Calculated properties

Formula, Symmetry, System, Theory, ΔHf [eV atom⁻¹], expt.
anatase O₂Ti, -, -, DFT-PBEsol, -3.11, "formation enthalpy = -938.7 kJ/mol (anatase, 298.15 K)"
ordered Hf₀.₅Ti₀.₅B, P4/mmm, -, DFT (LDA), -0.32, -
Ga₂LiRu, Fm3̄m, -, DFT (LDA), -0.37, -
HfMo₃N₄, P6̄m2, -, DFT-PBEsol, -0.67, -
Al₂C₂Hf₃W, P3m1, -, DFT-PBEsol, -0.58, -
ordered Ta₀.₅Nb₀.₅C, P4/nmm, superlattice with 2/2 periodicity, DFT-r2SCAN, -0.72, -
Zn4Se3S, P-43m, -, DFT-PBEsol, -0.70, -
CuNaSi, P6₃/mmc, -, PET-MAD-S 1.6 (machine-learned potential), 0.13, -